Calculated properties

formula, space group, case, functional, remark, result
cooperite (platinum(II) sulfide), -, uniaxial strain ∥ [100]: -1.5%, BEEF-vdW, without LO-TO splitting, highest optical phonon frequency at Γ 440 1/cm
Cu2YLa, Fm-3m, -, MS-B86bl, -, average DOS within approximately ±0.2 eV of the Fermi level 0.713 states/eV per atom